Computed values

Crystal & System & Functional & Remark & Stiffness coefficient C11 [GPa] & Stiffness coefficient C22 [GPa] & Stiffness coefficient C33 [GPa] & Stiffness coefficient C23 [GPa] & Stiffness coefficient C13 [GPa] & Stiffness coefficient C12 [GPa] \\
\hline
Y-doped polar orthorhombic Hf$_{0.5}$Zr$_{0.5}$O$_2$ (Pca2₁) with Y on 6.25% of cation sites and charge-compensating vacancies on 1.56% of O sites & (111) film at +3% biaxial strain, one quasi-random Hf15Zr15Y2O63 cell, single domain, axis 1 the long one and 3 along the polarization as counted from fluorite & r²SCAN & not checked against measurements; the polar phase is strongly distorted & 173 & 328 & 341 & 83 & 25 & 37 \\